Simulation summary

At the ωB97X-D3(BJ) level, the intermediate complex on the reactant side of the transition state for the gas-phase insertion CuI + SiH2 → Cu(SiH2I) (S = 0) shows an entropy at 298 K and 1 bar relative to the separated reactants of -137.7 J/(mol K) and a total Hirshfeld charge on the first reactant's atoms of -0.20 e.
According to CCSD(T)//ωB97X-D3(BJ), the gas-phase ion-pair formation e⁻ + Mo(CNMe) → Mo⁺ + CNMe⁻ (as loosely held pieces) + e⁻ (CNMe: methyl isocyanide) (remark: not checked against measurements; a ground state's spin is unsure) has a thermochemical threshold energy at 0 K of 7.85 eV.
According to B3LYP-D4/C-PCM, the third transition state in the aqueous cleavage of the Si-H bond of Si(GeH3)2(OH)-H (a cluster model of SiGe) by F⁻ (3 further explicit waters, etchant at 1 mol/L, associative path; at this point: 2 H transfers) has a Si-H distance (bond to the leaving group) of 4.885 Å and a magnitude of the imaginary frequency of 972 cm-1.
At the r²SCAN ΔSCF on r²SCAN+rVV10 geometries level, a Cl atom (in Cl3Hf; bonded to Hf; accepting an H bond from N; one of 2 alike) of the adsorbed product of the step N-H* + HfCl4 → N-HfCl3* + HCl on β-Si3N4(10-10) slab terminated by 4.5 NH2 and 4.5 NH per square nanometer of surface (adsorbed at a surface density of 0.76 × 10¹⁴ per cm²) (remark: not checked against measurements; the product may have lower forms) shows a core-level Cl 2p3/2 binding-energy shift (relative to Cl bonded to Hf in gaseous HfCl4) of -3.13 eV, an initial-state part of the Cl 2p3/2 shift (relative to Cl bonded to Hf in gaseous HfCl4) of -2.03 eV and a final-state (screening) part of the Cl 2p3/2 shift (relative to Cl bonded to Hf in gaseous HfCl4) of -1.10 eV.
According to transition-state theory on r²SCAN+rVV10, the reaction O-HfBr3* + H → O-HfBr2* + HBr (ligand's removal by a hydrogen atom; following O-H* + HfBr4 → O-HfBr3* + HBr; the grafted Hf is bonded to one O and one OH of the surface) on α-cristobalite SiO2(101) terminated by 4.9 non-geminal single silanol groups per nm² (A = 1.63 nm² per surface cell) (remark: not checked against measurements; a lower path may exist; the products lie above the transition state) has a log10 of the rate of crossing the barrier in s⁻¹ (from the gas at 1 Torr, per free site, 100 °C) of -3.0, a log10 of the rate of crossing the barrier in s⁻¹ (from the gas at 1 Torr, per free site, 200 °C) of -1.3, a log10 of the rate of crossing the barrier in s⁻¹ (from the gas at 1 Torr, per free site, 300 °C) of -0.2 and a log10 of the rate of crossing the barrier in s⁻¹ (from the gas at 1 Torr, per free site, 400 °C) of 0.5.
At the rev-vdW-DF2 level, Al(acac)(CH3)2/Co(0001) (acac: acetylacetonate) (remark: this method missed its lab check) shows an adsorption energy (negative if bound) of -1.28 eV and a formation energy (against Al(s), CH4(g), H2O(g) and H2(g)) of 3.40 eV.
According to ωB97M(2)//ωB97M-V, the gas-phase reaction InI3 + HF → InFI2 + HI (remark: not checked against measurements; the saddle lies below the separated products; the barrier from the reactants' complex may be much higher) has an activation enthalpy at 298 K (one step, from separated reactants) of 48.5 kJ/mol.
At the r²SCAN on r²SCAN+rVV10 geometries level, a surface O atom (bonded to Al, and to Si of the adsorbate; accepting an H bond from O; 0.4 Å below the adsorbate-free surface's top heavy atom) beside reacted SiMe3Cl (split into C3H9Si (on O) and Cl (with no bond to the surface)) on amorphous Al2O3 with a surface OH density of 7.2 nm⁻² (adsorbed at a surface density of 0.90 × 10¹⁴ per cm²) (remark: one small patch, and a learned potential made the glass; the surface is metastable, as it has a lower form; other products may be lower) shows a Bader charge of O (ground state) of -1.63 e and a Bader charge of O (with the core hole, counting its charge) of -0.92 e.
At the transition-state theory on HSE06-D3(BJ)//r²SCAN+rVV10 level, the reaction O-ZnEt* + H2O → O-Zn(OH)* + C2H6 (co-reactant's ligand exchange; following O-H* + ZnEt2 → O-ZnEt* + C2H6; the grafted Zn is bonded to one O and one OH of the surface) on hydroxylated bixbyite In2O3(111) with 3.4 bridging OH/nm² (A = 1.78 nm² per surface cell) (remark: r2SCAN+rVV10 missed its lab check on barriers) shows a log10 of the rate constant of crossing the barrier in s⁻¹ (from the adsorbed state, 400 °C) of 3.6.
At the rev-vdW-DF2 level, *Al(CH3)Br → *Al(CH3) + *Br over Mo(110) shows a Al-Br distance in the transition state (breaking bond) of 3.34 Å, a magnitude of the transition state's imaginary frequency (rigid slab) of 29 cm-1, a net Bader charge on the adsorbate in the transition state of -0.05 e and a zero-point correction to the forward barrier of 0.00 eV.
According to r²SCAN+rVV10, a coherent epitaxial V film on Nb(100) (1 monolayer) has a work function of 3.50 eV, a shortest distance from the first layer to substrate Nb of 2.70 Å, a Bader charge per atom of the first layer of 0.04 e, a magnitude of the top layer's Hirshfeld spin moment per atom of 2.25 μB and a top layer's d-band centre relative to the Fermi level of 1.05 eV.
According to r²SCAN+rVV10, the reaction Si-O + HBr → Si-Br + H-O of one molecule with one Si-O bond in amorphous phosphosilicate with a 1:8 phosphorus-to-silicon atom ratio (represented by Si32P4O74) (one representative site, d(Si–O) = 1.61 Å, ∠Si–O–Si = 158°, attacked Si bound to 4 O, leaving O to 2 Si) (remark: barely checked against measurements; the glass is a bond-switching model; probably about 0.2 eV too low, to judge by coupled cluster on molecules) has a transition-state energy (relative to the free gas and the empty glass) of 1.90 eV and an activation barrier (from the molecule's lowest state beside the bond) of 2.10 eV.
According to CCSD(T)//ωB97X-D3(BJ), the dissociation of an isolated WCl5 molecule into WCl4 and Cl⁻ upon capture of a free electron (remark: not checked against measurements) has a thermochemical threshold energy at 0 K of -0.79 eV.
According to scalar-relativistic r²SCAN, the O + K system (two neutral atoms in free space) (lowest electronic state found, head-on collision, vs. center-of-mass energy) (remark: not checked against measurements) has a distance of closest approach (at 1000 eV) of 0.3496 Å and a distance of closest approach (at 3000 eV) of 0.2139 Å.
According to DFT (r2SCAN), an In atom (bonded to 6 O; 3.76 Å from the defect) (the lower in coupling of 2 such) at an O vacancy holding one H (charge +1; as H on metal; the missing O was bonded to 1 In and 3 Zn; nearest metals Zn at 1.9 Å, Zn at 2.3 Å, In at 2.6 Å, Zn at 2.9 Å and Ga at 3.2 Å) in amorphous InGaZnO4 (cooled at 270 K/ps) (remark: such values missed their lab check, which had only other elements; a learned potential made the glass; includes a lasting rearrangement of the glass; the sign means little, as η is near 1) has a quadrupole coupling C_Q of ¹¹⁵In of -202 MHz and a field-gradient asymmetry η of 0.99.
According to r²SCAN+rVV10, one Ar atom in amorphous carbon-doped silicon oxide (SiCOH) with a methyl/Si molar ratio of unity (represented by Si22C22O33H66) (in the limiting constriction of one cell, whose centre lies 2.17 Å from the nearest atom of the undistorted network, shortest contact 2.64 Å for Ar···H) (remark: not checked against measurements; the glass is a bond-switching model) has a barrier to permeation (highest point of the easiest path through the glass, relative to the free gas) of 0.26 eV, a barrier to diffusion (highest point of the easiest path through the glass, relative to the lowest site) of 0.48 eV and a zero-point correction to the barrier to permeation of 0.01 eV.
According to r²SCAN-D4//ωB97X-D3(BJ), the gas-phase reaction HCl + SiH(OSiH3)3 → H2 + SiCl(OSiH3)3 (second reactant: a molecular model of a hydride; surface modeled: silica) (remark: not checked against measurements) has an activation enthalpy at 298 K (from separated reactants, singlet path) of 111.6 kJ/mol.
According to r²SCAN with HSE06 band edges + a polaron self-interaction correction, Mg incorporated on the Zr sublattice in HZO in Cmmm (at the chemical-potential limit giving the lowest formation energy, Δμ(Mg) = -4.85 eV, Δμ(Zr) = -9.04 eV (elemental references)) (remark: the host itself is unstable; the chemical potentials are unsure; not checked against measurements) has a formation energy with Fermi level at valence band top (charge -1) of 4.15 eV.
According to r²SCAN+rVV10, a full inhibitor layer of dichlorodimethylsilane (bound by SiMe2Cl2 → SiC2H5Cl2* + ½ H2) on bare Ru(0001) slab (1.57 nm² supercell, coverage of 2.5 molecules/nm²) (remark: a denser layer of further products may form; a molecule has in effect broken) has a diameter of the widest opening once the most weakly held molecule is removed of 5.7 Å, a fraction of the surface covered by the molecules' van der Waals spheres of 0.82, a diameter of the widest opening of 1.9 Å and a mean height of the molecules' top atoms above the surface of 5.2 Å.
According to PBE0-D3(BJ)//ωB97X-D3(BJ), the dissociation of an isolated Si(O)H molecule into SiO and H⁻ upon capture of a free electron (remark: not checked against measurements) has a thermochemical threshold energy at 0 K of 0.46 eV.
At the rev-vdW-DF2 level, the reaction Mo(N(CH3)2)3(NH3)* → Mo(N(CH3)2)2(NH3)* + N(CH3)2* on Mo/N-terminated β-Mo2N(001) (remark: this method missed its lab check) shows an activation barrier from the adsorbed reactant of 0.17 eV.
According to rev-vdW-DF2//r²SCAN+rVV10, the etch step *OH + *OH → *O + H2O(g) (H2O forming from OH and a neighbouring OH; once the site has reacted with 2 HF) on bare tetragonal SrTiO3(001), SrO-ended (1.21 nm² cell) (remark: not checked against measurements; the initial surface may have a lower form) has an activation barrier of 0.88 eV and a reverse barrier (from an intermediate) of 0.13 eV.
At the PBEsol at r²SCAN's lattice level, Au at a substitutional site adjacent to C at a substitutional site in silicon-I (charge 0, Cs but nearly C3v symmetry, local vibrational mode: the 2nd highest of 2) shows a harmonic wavenumber (64-site cell, one k-point) of 632 cm-1.
According to PBE0-D3(BJ) on r²SCAN+rVV10 geometries, the reaction Al-N + HCl → Al-Cl + H-N of one molecule with one Al-N bond in glassy AlN (at one representative 1.92 Å Al–N bond, attacked Al coordinated by 4 N, leaving N by 4 Al at 102°, 106° and 124° to that bond) (remark: a learned potential made the glass; the molecule falls apart with no barrier) has a calculated gap of the cell at Γ (in the product) of 4.61 eV.